Simulation summary

| compound | case | functional | remark | ¹⁷O quadrupole coupling constant (C_Q) [MHz] | electric-field-gradient (EFG) asymmetry η |
|---|---|---|---|---|---|
| melt-quenched amorphous InGaZnO4 (quench rate 3 K/ps) | O atom (bonded to 2 In and 2 Zn at 1.90 to 2.21 Å), quenched sample no. 7, free of defects | DFT-r2SCAN | such values missed their lab check; a learned potential made the glass | -2.79 | 0.26 |